Simulation summary

formula, symmetry, system, theory, remark, result
beta-trisilicon tetranitride, "P6₃/m, No. 176", "Ge-C pair (Ge_Si–C_Si), overall spin moment 1 μB when the defect charge is -1, 0 μB when it is -2", DFT-HSE06, such values missed their lab check, "Franck–Condon energy EFC in final charge state -1, from the ground-state geometry of initial charge state -2 1.84 eV; Huang–Rhys factor on the q = -1 potential energy surface, starting from the q = -2 structure 34; ħω_eff, charge state q = -1, along the -1/-2 configuration coordinate 51 meV; Franck–Condon energy EFC in final charge state -2, from the ground-state geometry of initial charge state -1 1.39 eV; Huang–Rhys factor on the q = -2 potential energy surface, starting from the q = -1 structure 18; ħω_eff, charge state q = -2, along the -1/-2 configuration coordinate 73 meV"
CH₃CH₂OH* decomposition to CH₂CH₂OH* + H* over Rh(111) in the presence of coadsorbed ethylcyclopentadienyl (EtCp) at 1.9 nm⁻², -, in-plane cell area 1.57 nm², rev-vdW-DF2, -, "dTS(C-H), breaking bond 1.49 Å; magnitude of the TS imaginary frequency with the slab atoms held fixed 915 cm^-1; net Bader charge of the adsorbate at the transition state -0.07 e; zero-point energy contribution to the forward activation barrier -0.15 eV"
isolated Cr(ads) at step B (triangular microfacet) of Ru(0001), -, -, DFT-PBEsol, the same calculation in r2SCAN+rVV10 missed its lab check on metal adatoms; functionals disagree on its spin, "adatom adsorption energy at the lower step edge, referenced to the isolated atom (negative if bound) -4.137 eV"
gaseous OEt, -, name: ethoxyl radical, binary-encounter-Bethe (BEB) theory on G0W0 levels//ωB97X-D3(BJ), not checked against measurements; a structure keeps a stray imaginary mode, total electron-impact ionization cross section Q_ion(12 eV) 0.0738 Å²; total electron-impact ionization cross section Q_ion(15 eV) 0.504 Å²; total electron-impact ionization cross section Q_ion(20 eV) 1.97 Å²; total electron-impact ionization cross section Q_ion(30 eV) 4.39 Å²; total electron-impact ionization cross section Q_ion(50 eV) 6.59 Å²; total electron-impact ionization cross section Q_ion(70 eV) 7.20 Å²
reaction Ir(C2H4)2(acac)* → Ir(C2H4)(acac)* + C2H4* on Ir(211) precovered with 7.7 CO per nm², -, "1.82 nm² cell, acac: acetylacetonate", optB88-vdW//rev-vdW-DF2, the same calculation in rev-vdW-DF2 missed its lab check on clean surfaces' barriers; DFT didn't follow the whole path, forward activation barrier from the adsorbed reactant 1.32 eV; transition-state energy referenced to the vapour-phase reactant 0.18 eV
Hf solute atom at the Σ3 (112) symmetric tilt grain boundary about [11̄0] in fcc Cu, -, "substituting for Cu on the boundary plane, one solute atom per 0.63 nm²", DFT-r2SCAN, this method missed its lab check, energy of the segregated solute minus that of the solute on a substitutional site in bulk Cu -0.21 eV
amorphous In-Ga-Zn oxide (In:Ga:Zn = 3:2:1), -, "O atom (bonded to 1 In and 2 Ga; 3.27 Å from the defect) at an O vacancy holding one H (charge -1; as H on metal; the missing O was bonded to 4 In; nearest metals In at 1.9 Å, In at 2.1 Å, In at 2.4 Å, In at 2.9 Å and Ga at 3.5 Å)", DFT-r2SCAN, "not checked against measurements; a learned potential made the glass; it may ionize in a larger cell; metals trap two of the electrons, and in HSE06 such forms are almost never as stable as charge +1; without the cell's charged background, about 0.2 eV higher per unit of positive charge; with the core hole its sign may differ", O 1s BE shift (initial state only) vs. mean O BE of the defect-free film 0.34 eV; initial-state ΔBE(O 1s) vs. the same atom without the defect -0.16 eV
amorphous phase of HfAl₂O₅, -, "reaction Hf-O + H2 → Hf-H + H-O of one molecule with one Hf-O bond, average of 3 typical bonds", r²SCAN on r²SCAN+rVV10 geometries, "barely checked against measurements; a learned potential made the glass; probably about 0.2 eV too low, to judge by coupled cluster on molecules; the search is unsure in glasses with a metal; at some sites the attacked bond doesn't fully break", TS energy (relative to the isolated molecule and bare glass) 2.50 eV
wurtzite aluminium nitride, "P6₃mc, No. 186", "N-Zr pair (Nᵢ–Zr_Al), charge -2, Cs symmetry, local vibrational mode: the 2nd highest of 3, mostly of atoms other than the defect's N", DFT-r2SCAN, -, mode KE fraction on an N neighbour at 2.31 Å from the defect N (higher value of 2 such neighbours) 0.70; kinetic energy fraction of the mode localized on an Al atom near the defect 0.11; fraction of the mode's kinetic energy localized on the defect's N atom 0.09; mode localization by kinetic energy fraction on the more weakly participating of 2 N neighbors 2.31 Å from the defect's N 0.05
model 4 of SiO₂ on polar 4H-SiC surfaces, -, "C atom (bonded to 1 H at 1.08 Å, 1 C at 1.55 Å and 2 Si at 1.85 to 1.93 Å; 1.2 Å from the defect's centre; 1.5 Å into the 4H-SiC from the interface at the Si face (0001) of 4H-SiC) at a regular C-C bond with added 2 F (charge 0; 0.4 Å into the 4H-SiC from the interface at the Si face (0001) of 4H-SiC) in a stack", HSE06 ΔSCF, "atoms' shifts narrowly missed their lab check; one small model of the interface; a bond of the stack has broken; the named bond stays whole, and another breaks", change in the same atom's C 1s binding energy on introducing the defect -0.31 eV
alpha-aluminum(III) oxide, "R3̄c, No. 167", "Si-N pair (Si_Al–N_O), charge +1, spin 1/2, about C1 symmetry, nucleus: N with 1 Si at 1.80 Å and 3 Al at 1.93 to 2.16 Å, part of the defect and with the most spin", DFT-HSE06, -, p-projected spin magnetization within the atom's PAW sphere 0.530 electrons
adsorbate-free W(110), -, "C atom (bonded to 2 H and C, and to 3 W of the surface) of intact adsorbed C2H4, θ = 0.88 nm⁻²", r²SCAN on r²SCAN+rVV10 geometries, -, "C Bader charge (ground state) -0.55 e; C Bader charge (core-hole state, incl. hole charge) -1.24 e; adsorbate Bader electron gain in the core-hole state (overstates charge transfer) 0.70"